Computed values

formula; theory; result
gas-phase silylation reaction MoBr4 + SiHCl3 → Mo(SiCl3)Br3 + HBr; ωB97X-D3(BJ) (ωB97X-V for some structures); "activation entropy at 298 K and 1 bar (from separated reactants, triplet path) -158.1 J/(mol K); zero-point contribution to the activation enthalpy (from separated reactants, triplet path) -7.9 kJ/mol"
insertion reaction Nb(CH3)3Cl2 + SiF2 → Nb(SiF2CH3)(CH3)2Cl2 in the gas phase; ωB97X-D3(BJ); "activation entropy at 298 K and 1 bar (from separated reactants, singlet path) -140.6 J/(mol K); zero-point contribution to the activation enthalpy (from separated reactants, singlet path) 2.5 kJ/mol"